DFT results

demicheleite-(I) (BiSI) [Pnma], window: 150 450
functional: r2SCAN+D4
strongest Raman line between 150 and 450 cm⁻¹: 294 cm⁻¹
scattering efficiency of the strongest Raman line between 150 and 450 cm⁻¹: 3841.2 10⁻⁹ per cm and steradian
scattering efficiency of all the Raman lines between 150 and 450 cm⁻¹, longitudinal ones aside: 7648.7 10⁻⁹ per cm and steradian
share of the strongest Raman line between 150 and 450 cm⁻¹ in the area of all above 50 cm⁻¹, longitudinal ones aside: 21 %
highest vibration at the zone centre, without the longitudinal shift: 295 cm⁻¹

GaTeCl [Pnnm], window: 150 450
functional: r2SCAN+rVV10
strongest Raman line between 150 and 450 cm⁻¹: 364 cm⁻¹
scattering efficiency of the strongest Raman line between 150 and 450 cm⁻¹: 593.7 10⁻⁹ per cm and steradian
scattering efficiency of all the Raman lines between 150 and 450 cm⁻¹, longitudinal ones aside: 825.9 10⁻⁹ per cm and steradian
share of the strongest Raman line between 150 and 450 cm⁻¹ in the area of all above 50 cm⁻¹, longitudinal ones aside: 13 %
highest vibration at the zone centre, without the longitudinal shift: 369 cm⁻¹